Computed values

KBa<sub>5</sub>Fe<sub>7</sub>O<sub>16</sub> (space group I-4) by r2SCAN+U → density ρ 4.04 g cm⁻³, E<sub>compound</sub> − E<sub>competing</sub> phases 19 meV per atom
Ag<sub>4</sub>Cu<sub>5</sub>O<sub>10</sub> (space group P-1) by DFT-r2SCAN → density ρ 6.51 g cm⁻³, E<sub>compound</sub> − E<sub>competing</sub> phases 43 meV per atom, cohesive energy (E<sub>coh</sub>) 3.59 eV/atom, density of states at the Fermi energy 0.39 per eV per atom
ScIn<sub>3</sub>Se<sub>6</sub> (space group R3m) by r2SCAN+rVV10 → enthalpy of formation -0.99 eV/atom
CuHgPo<sub>2</sub> (space group R-3m) by r2SCAN+rVV10 → relative energy of the chalcopyrite phase 1 meV per atom